thionyl fluoride (No. 29) | r2SCAN, with a whole hole | σ_abs at the first S K-edge XAS peak (FCH): 0.768 Mb | energy of the first absorption maximum at the sulfur K edge in the full-core-hole (FCH) approximation: 2477.2 eV | position of the first maximum in the first derivative of the full-core-hole S K-edge XAS spectrum: 2476.6 eV | energy of the strongest S K-edge peak (full core hole): 2477.2 eV